Computed values

- dissociation of adsorbed H₂O into adsorbed OH and H on N(CH₃)₂-precovered Mo(110) (4.5 N(CH₃)₂ per nm²), A = 1.12 nm²: harmonic transition-state theory on r²SCAN+rVV10//rev-vdW-DF2 (remark: the same calculation in rev-vdW-DF2 missed its lab check on clean surfaces' barriers; the layer rearranges into a higher form than its reference, and a lower one may exist; any barrier to entering the layer is left out) log10(sr) at 300 °C, with sr the reactive sticking coefficient without blocking by the layer -2.2